wurtzite Zn0.67Mg0.33O with In on 4.17% of the cation sites and compensating vacancies on 2.08% of the cation sites, stress-free, one quasi-random Zn29Mg16In2O48 cell, lowest unconstrained path found for polarization reversal in 48 formula units by PBEsol (remark: not checked against measurements) => energy barrier to polarisation reversal, ΔEb 32.4 meV per formula unit
HfO₂:Ba (Pca2₁, 6.25% cation-site substitution, 3.12% of O sites vacant for charge balance), (111) film at +2% biaxial strain, one quasi-random Hf30Ba2O62 cell, uniform polarization reversal with oxygen crossing the cation planes, through Pbcm by r2SCAN+rVV10 (remark: not checked against measurements) => energy barrier to polarisation reversal, ΔEb 148.0 meV per formula unit, energy of the polarization-reversed state with respect to the starting state, for a fixed dopant arrangement 4.9 meV per formula unit, Ps along c (ΔP/2) 70.5 μC cm⁻², Ps along the film normal 39.6 μC cm⁻²
substoichiometric polar Pca2_1 Hf₀.₅Zr₀.₅O₂ with uncompensated oxygen vacancies occupying 3.12% of the O sublattice, (111) film at +2% biaxial strain, one quasi-random Hf16Zr16O62 cell, uniform polarization reversal with the polar and spacer layers swapping roles by r2SCAN+rVV10 (remark: not checked against measurements; another path to the same state is lower) => energy barrier to polarisation reversal, ΔEb 90.0 meV per formula unit
(Ca, Sn)-codoped w-AlN with Ca on 25% and Sn on 25% of cation sites, stress-free, one quasi-random Al24Ca12Sn12N48 cell, uniform polarization reversal through the layered hexagonal structure by LDA (remark: not checked against measurements) => energy barrier to polarisation reversal, ΔEb 169.7 meV per formula unit, energy of the polarization-reversed state with respect to the starting state, for a fixed dopant arrangement -3.2 meV per formula unit, Ps along c (ΔP/2) 110.9 μC cm⁻²